Computed values

formula	case	method	remark	result
5-layer stack of BN in Ab Bc Cb Bc Cb stacking	site letters run upward through the stack, cations lowercase and anions uppercase	HSE06 on r2SCAN+rVV10 geometries	not checked against measurements	atom-averaged electrostatic potential of layer 2 minus that of layer 1 (counting from the bottom) 132.4 mV; atom-averaged electrostatic potential of layer 3 minus that of layer 2 (counting from the bottom) 4.2 mV; atom-averaged electrostatic potential of layer 4 minus that of layer 3 (counting from the bottom) -0.9 mV; atom-averaged electrostatic potential of layer 5 minus that of layer 4 (counting from the bottom) -21.8 mV
a stack of α-In2Se3-type Ga2Se3 (fourfold side down), α-In2Se3-type Ga2Se3 (fourfold side up) and α-In2Se3-type Ga2Se3 (fourfold side down) (bottom to top) in AbBcA BaCcB CaAbC stacking	sites lettered from the bottom, anions in capitals	r2SCAN+rVV10	not checked against measurements	atom-averaged electrostatic potential of layer 2 minus that of layer 1 (counting from the bottom) 40.5 mV; charge transfer (CT) in electrons from lower layer 1 to upper layer 2 -0.92 ×10¹² cm⁻²; atom-averaged electrostatic potential of layer 3 minus that of layer 2 (counting from the bottom) -24.3 mV; charge transfer (CT) in electrons from lower layer 2 to upper layer 3 0.64 ×10¹² cm⁻²